Computed values

InAg3 (space group I4/mmm) by DFT (PBE) => formation energy from the elements -0.04 eV/atom
Mg2BeCd2Te5 (space group R3m) by DFT (PBE) => formation energy from the elements -0.55 eV/atom